- cubic elemental silicon (Si) (Fd3̄m), Si-site C impurity at the Frank partial bounding an extrinsic stacking fault, Burgers vector 1/3⟨111⟩, line along ⟨110⟩, fault plane (111), core structure: 5/7 ring, with every atom fourfold, one defect per 15.4 Å of line: r2SCAN (remark: this method missed its lab check) dislocation binding energy for a Fermi level 0.16 eV above the valence band maximum, positive if attractive 1.65 eV, dislocation binding energy for a Fermi level 0.42 eV above the valence band maximum, positive if attractive 1.65 eV
- hexagonal ruthenium metal (Ru) (P6₃/mmc), sulfur on the ruthenium site at the prism-plane a-type edge dislocation, Burgers vector 1/3⟨11-20⟩, line along [0001], glide plane (1-100), one defect per 8.5 Å of line: RPBE on PBEsol geometries (remark: the same calculation in r2SCAN missed its lab check in other metals) binding energy to the dislocation (positive = attractive) 2.59 eV
- cubic molybdenum (Mo) (Im3̄m), Rh_Mo at the 71° mixed 1/2⟨111⟩ dislocation, Burgers vector 1/2⟨111⟩, line along ⟨111⟩, glide plane (110), one defect per 8.1 Å of line: r2SCAN on PBEsol geometries (remark: this method missed its lab check in other metals) binding energy to the dislocation (positive = attractive) 0.95 eV
- hexagonal carborundum (SiC) (P6₃mc), substitutional Cu on the Si site at the Si-core 30° Shockley partial in the basal plane, 4H polytype, Burgers vector 1/3⟨1-100⟩, line along ⟨11-20⟩, glide plane (0001), core structure: glide set, with its core atoms paired along the line, one defect per 12.3 Å of line: HSE06 on r2SCAN geometries (remark: the same calculation in r2SCAN missed its lab check in Si) dislocation binding energy with the Fermi level at the middle of the band gap, positive if attractive, defect charge -1 in the bulk and 0 at the dislocation core 2.36 eV, defect–dislocation interaction energy at defect charge q = +1, with attraction counted as positive 3.41 eV, defect–dislocation interaction energy at defect charge q = 0, with attraction counted as positive 2.69 eV, defect–dislocation interaction energy at defect charge q = -1, with attraction counted as positive 2.22 eV, defect–dislocation interaction energy at defect charge q = -2, with attraction counted as positive 1.17 eV
- InP (F-43m), Be on In's site at the P core of the 30° Shockley partial, Burgers vector 1/6⟨112⟩, line along ⟨110⟩, glide plane (111), core structure: glide set, with its core atoms paired along the line, one defect per 16.7 Å of line: r2SCAN (remark: this method missed its lab check in Si; includes the potential of a charged line, which depends on the cell) dislocation binding energy for a Fermi level 0.49 eV above the valence band maximum, positive if attractive 0.28 eV, dislocation binding energy for a Fermi level 0.99 eV above the valence band maximum, positive if attractive 0.28 eV
- hexagonal gallium(III) nitride (GaN) (P6₃mc), chromium on the gallium sublattice at a threading mixed dislocation with b = 1/3⟨11-23⟩, Burgers vector 1/3⟨11-23⟩, line along [0001], glide plane (1-100), lowest core structure found, one defect per 10.4 Å of line: dielectric-dependent r2SCAN hybrid on r2SCAN geometries (remark: the same calculation in r2SCAN missed its lab check in Si; may not be converged with the cell's size) dislocation binding energy with the Fermi level at the middle of the band gap, positive if attractive, defect charge +1 in the bulk and 0 at the dislocation core 1.12 eV
- cubic germanium (Ge) (Fd3̄m), P substituting for Ge at the Lomer dislocation, Burgers vector 1/2⟨110⟩, line along ⟨110⟩, glide plane (001), core structure: 5/7 ring, one defect per 16.1 Å of line: dielectric-dependent r2SCAN hybrid on r2SCAN geometries (remark: the same calculation in r2SCAN missed its lab check in Si; an electronic state is unsure; the crystal between the cell's cores is strongly sheared) defect–dislocation interaction energy at defect charge q = +1, with attraction counted as positive 0.77 eV
- cubic gallium(III) arsenide (GaAs) (F4̄3m), magnesium on the gallium sublattice at the As-core 90° Shockley partial dislocation, Burgers vector 1/6⟨112⟩, line along ⟨110⟩, glide plane (111), core structure: glide set, with the double-period reconstruction, one defect per 16.0 Å of line: r2SCAN (remark: this method missed its lab check in Si; includes the potential of a charged line, which depends on the cell) dislocation binding energy for a Fermi level 0.2 eV above the valence band maximum, positive if attractive 0.74 eV, dislocation binding energy for a Fermi level 0.82 eV above the valence band maximum, positive if attractive 0.74 eV
- cubic carbon (C) (Fd3̄m), B substituting for C at the Lomer dislocation, Burgers vector 1/2⟨110⟩, line along ⟨110⟩, glide plane (001), core structure: 5/7 ring, one defect per 10.1 Å of line: HSE06 on r2SCAN geometries (remark: the same calculation in r2SCAN missed its lab check in Si; the crystal between the cell's cores is strongly sheared) dislocation binding energy for a Fermi level 0.03 eV above the valence band maximum, positive if attractive 1.63 eV, dislocation binding energy for a Fermi level 4.49 eV above the valence band maximum, positive if attractive 1.63 eV
- cubic iridium (Ir) (Fm3̄m), W solute substituting for Ir at the edge dislocation with Burgers vector 1/2⟨110⟩, Burgers vector 1/2⟨110⟩, line along ⟨112⟩, glide plane (111), one defect per 9.4 Å of line: r2SCAN on PBEsol geometries (remark: this method missed its lab check in other metals) binding energy to the dislocation (positive = attractive) 0.46 eV
- cubic metallic rhodium (Rh) (Fm3̄m), H interstitial at the 1/2⟨110⟩ edge dislocation, Burgers vector 1/2⟨110⟩, line along ⟨112⟩, glide plane (111), one defect per 9.3 Å of line: RPBE on PBEsol geometries (remark: the same calculation in r2SCAN missed its lab check in other metals) binding energy to the dislocation (positive = attractive) 0.21 eV
- cubic wolfram (W) (Im3̄m), S interstitial at the 1/2⟨111⟩ screw dislocation, Burgers vector 1/2⟨111⟩, line along ⟨111⟩, one defect per 8.2 Å of line: RPBE on PBEsol geometries (remark: the same calculation in r2SCAN missed its lab check) binding energy to the dislocation (positive = attractive) 4.29 eV
- cubic copper (Cu) (Fm3̄m), Cu-site Zr impurity at the 60° dislocation (b = 1/2⟨110⟩), Burgers vector 1/2⟨110⟩, line along ⟨110⟩, glide plane (111), one defect per 7.6 Å of line: RPBE on PBEsol geometries (remark: the same calculation in r2SCAN missed its lab check) binding energy to the dislocation (positive = attractive) 0.43 eV
- hexagonal aluminium nitride (AlN) (P6₃mc), In substituting for Al at an a-type threading edge dislocation (TED), Burgers vector 1/3⟨11-20⟩, line along [0001], glide plane (1-100), core structure: 4 ring, one defect per 10.0 Å of line: HSE06 on r2SCAN geometries (remark: the same calculation in r2SCAN missed its lab check in Si; the clean core has a lower form, which was corrected for) defect–dislocation interaction energy at defect charge q = 0, with attraction counted as positive 1.80 eV